Simulation summary

GaN, Zn incorporated on the Ga sublattice next to a Ga vacancy defect by HSE06 (remark: Zn_Ga–v_Ga(-4) may not be converged; Zn_Ga–v_Ga can rearrange into a lower defect) => transition level above valence band (-3/-4) 3.14 eV, transition level below conduction band (-3/-4) 0.06 eV